{"compound": "(010) monoclinic hafnium(IV) oxide surface", "system": "film thickness 5.2 Å", "method": "PBEsol", "average distance from each atom to its closest neighbor [Å]": 1.963, "geometric slab thickness excluding atomic radii [Å]": 4.112, "min. internuclear distance [Å]": 1.913}
{"compound": "Ag3Sn", "space_group": "Pmmn", "system": "(100) surface, 4.8 Å film", "method": "PBEsol", "average distance from each atom to its closest neighbor [Å]": 2.915, "geometric slab thickness excluding atomic radii [Å]": 2.538, "min. internuclear distance [Å]": 2.910}